DFT results

- AgMnIn4S8 in R3m, at 300 K: r2SCAN meta-GGA (remark: metallic, and in good metals electrons carry most of the heat; the lattice part leaves out scattering by electrons, so may be too high) lattice thermal conductivity (a) 2.3 W/(m K), lattice thermal conductivity (b) 2.3 W/(m K), lattice thermal conductivity (c) 2.1 W/(m K)
- scheelite lutetium orthovanadate, at 600 K: r2SCAN meta-GGA lattice thermal conductivity (a) 3.5 W/(m K), lattice thermal conductivity (b) 3.5 W/(m K), lattice thermal conductivity (c) 3.0 W/(m K)